Cd4Cr6O13 (space group I-43m) was studied in PBE+U, where its volume per atom equals 16.4 Å³/atom. V2NbTa2C5 (space group Imm2) was studied in DFT-r2SCAN, where its volume per atom equals 10.4 Å³/atom.